Cu₂SiSeS₂ (space group Imm2) by HSE06 hybrid DFT → calculated band gap 1.27 eV
LiIO2F2 (space group P21) by r2SCAN+rVV10 → calculated band gap 4.94 eV
ScRh₂Pb (space group I4/mmm) by r2SCAN meta-GGA → calculated band gap 0.00 eV
RbMgSb (space group P4/nmm) by evGW0 → calculated band gap 2.11 eV